First-principles data

[DFT (r2SCAN)] IrSc₃Zn₂ in P3̄m1, no. 164: ratio of the second-greatest to the greatest of the three principal plasma energies = 0.94, share of sunlight that a flat surface absorbs = 46 %, transmittance of daylight through a film 10 nm thick = 34 %, plasmonic quality −ε1/ε2 at 633 nm = 0.21, reflectance at 633 nm = 55 %, contrast of the reflectance between polarisations at 633 nm = 4 points
[DFT (r2SCAN)] Sc4PdZn3 in Im-3m, (110) surface: surface energy = 1.4 J/m2
[optB86b-vdW] TlSbO3 in R-3: density = 6.97 g/cm³, energy above competing phases = -83 meV/atom
[DFT (r2SCAN)] Hf₄N₄W in I4/m, no. 87: net magnetic moment = 0.0 μB/atom
[DFT (r2SCAN)] MgGeP2 in I-42d: density = 2.99 g/cm³, energy above competing phases = 5 meV/atom, cohesive energy = 3.50 eV/atom; vs lab value: MgGeP2 (sphalerite, F-43m): density = 2.92 g/cm³ (298 K, X-ray)
[DFT (r2SCAN)] Ni4SnAs3 in Imm2: density = 8.16 g/cm³, energy above competing phases = 11 meV/atom, cohesive energy = 4.09 eV/atom, states at Fermi level = 0.41 per eV per atom
[DFT (r2SCAN)] Cs₂MnTe₂ in Ibam, no. 72: shear modulus = 6 GPa, Young's modulus = 15 GPa
[r²SCAN+rVV10] KLaTe₂ in R3̄m, no. 166: lattice thermal conductivity along a at 300 K by the Boltzmann equation in r2SCAN = 3.58 W/(m K), lattice thermal conductivity along b at 300 K by the Boltzmann equation in r2SCAN = 3.58 W/(m K), lattice thermal conductivity along c at 300 K by the Boltzmann equation in r2SCAN = 1.75 W/(m K), free path beyond which half of the heat is carried at 300 K by the Boltzmann equation in r2SCAN = 22.9 nm, mean lattice thermal conductivity with one isotope of each element at 300 K by the Boltzmann equation in r2SCAN = 3.03 W/(m K), share of the heat-carrying phonons' scattering that is by four-phonon collisions at 300 K by the Boltzmann equation in r2SCAN = 12.6 %
[PET-MAD, anharmonic (SCPH), static frequency at 300 K, on a structure that the potential relaxed and DFT didn't] Rh₇Si₆Zr₄ in Im3̄m, no. 229, temperature: 300: static frequency of the lowest optical mode at Γ at 300 K by SCPH in a learned potential = 65 cm⁻¹
[self-consistent phonons (a learned potential corrected by r²SCAN+U, on DFT's structure as the potential relaxed it when warm)] HfO₆V₂ in P4₂/mnm, no. 136, temperature: 300: lowest static frequency in the superlattice at 300 K by SCPH in a potential corrected to r2SCAN+U = -31 cm⁻¹, static frequency of the softest mode that doubles the cell at 300 K by SCPH in a potential corrected to r2SCAN+U = -31 cm⁻¹, static frequency of the lowest optical mode at Γ at 300 K by SCPH in a potential corrected to r2SCAN+U = 25 cm⁻¹, static frequency of the lowest optical mode at Γ, if it's polar, at 300 K by SCPH in a potential corrected to r2SCAN+U = 25 cm⁻¹, anharmonicity σ, with zero-point motion, at 300 K by SCPH in a potential corrected to r2SCAN+U = 0.33, volume at 300 K by SCPH in a potential corrected to r2SCAN+U = 10.80 Å³ per atom
[DFT (r2SCAN)] N₅Zr₆(131) in C2/m, no. 12: work function = 2.6 eV
[r²SCAN+rVV10] BaMnTe₂ in Pnma, no. 62: net magnetic moment = 0.0 μB/atom
[DFT (r2SCAN)] Mo₇Ta in C2/m, no. 12: net magnetic moment = 0.0 μB/atom
[DFT (r2SCAN)] AgBSSe in Cc, no. 9: formation energy = -0.2 eV/atom
[hybrid DFT (HSE06)] AgCuHgS₄Si in Pc, no. 7: calculated band gap = 2.0 eV
[DFT (r2SCAN)] Au₆Ca₂Si(110) in Fm3̄m, no. 225: work function = 4.2 eV